tetragonal V-Pd-Au compound VPd2Au2 (space group I4/mmm) by r²SCAN+D3(BJ) -> near-Fermi-level density of states (DOS, window half-width ≈ 0.4 eV) 0.754 states/eV per atom
rhombohedral C3 Hf4 S1 (space group R-3m), neutral interstitial O, 32-atom cell by HSE06 -> near-Fermi-level density of states (DOS, window half-width ≈ 0.4 eV) 0.147 states/eV per atom
orthorhombic As2 Ga3 In2 Sb3(100) surface (space group Imm2), 4.3 Å film by PBEsol -> specific surface energy 0.45 J/m^2
tetragonal Ta-Cu-Zn compound TaCu3Zn2 (space group P4/mmm), neutral Cu on the Ta site, 24-atom cell, from the pure elements by HSE06 (remark: doubtful: it includes the strain energy of another functional's geometry) -> defect formation enthalpy ΔH_f 0.80 eV
orthorhombic LaSi (lanthanum silicide) (space group Cmcm) by r²SCAN -> compression modulus 67 GPa
monoclinic Pd-Au-Ag compound Pd6Au2Ag (space group C2/m), neutral Ag monovacancy, 36-atom cell, from the pure elements by r²SCAN+SOC (remark: doubtful: it includes the strain energy of another functional's geometry) -> defect formation enthalpy ΔH_f 1.42 eV
BeSiSb2 (space group I-42d) by PBEsol (remark: doubtful) -> static ε_r 14.2
monoclinic Pt2 S1 Te3 (space group C2/m) by r²SCAN-L -> near-Fermi-level density of states (DOS, window half-width ≈ 0.4 eV) 0.251 states/eV per atom
orthorhombic As1 Rh1 S1(010) surface (space group Pmn2_1), 9.4 Å film by r²SCAN -> average distance from each atom to its closest neighbor 2.290 Å, geometric slab thickness excluding atomic radii 8.862 Å, min. internuclear distance 2.233 Å
monoclinic Mg3CdZn4S8 (magnesium cadmium zinc sulfide) (space group Cm), Sb atom occupying a Mg lattice site (site 2 of 3), 1 in 6 by PBEsol (remark: doubtful: the moment doesn't fit the electron count, so bands are partly filled on this k-mesh) -> total magnetic moment per cell 0.778 Bohr magnetons, largest local spin magnetic moment μ_spin 0.223 Bohr magnetons
trigonal RaSr2S3 (radium strontium sulfide) (space group P-3m1) by r²SCAN+SOC (remark: doubtful: it includes the strain energy of another functional's geometry) -> E_f -2.40 eV atom⁻¹
tetragonal W2FeB2 (tungsten iron boride) (space group P4/mbm), Cu atom occupying a Fe lattice site, 1 in 6 by PET-OMat-S (machine-learned potential) -> substitutional energy 1.08 eV
hexagonal Gd2O3 (space group P-3m1), (11-20) surface, 3.7 Å film by PBEsol -> average distance from each atom to its closest neighbor 2.132 Å, geometric slab thickness excluding atomic radii 2.020 Å, min. internuclear distance 2.107 Å
orthorhombic As1 Cu3 Se4(110) surface (space group Pmn2_1), 10.1 Å film by SevenNet-0 (machine-learned potential) -> specific surface energy 0.21 J/m^2
HgZn4S2Te3 (space group Cm), (010) surface, 6.2 Å film by PET-OMat-S (machine-learned potential) -> specific surface energy 0.21 J/m^2
triclinic La-In-Ga compound La3In3Ga (space group P-1), neutral In on the Ga site, 28-atom cell by r²SCAN+SOC -> near-Fermi-level density of states (DOS, window half-width ≈ 0.4 eV) 0.780 states/eV per atom